formula & space group & system & method & result \\
\hline
orthorhombic Sr2NiRh2 & Cmce & (010) surface plane & DFT (PBEsol) & surface energy per unit area 0.75 J m-2 \\
tetragonal TcCo4Sn6 & I-42m & - & r2SCAN meta-GGA & B0 113 GPa \\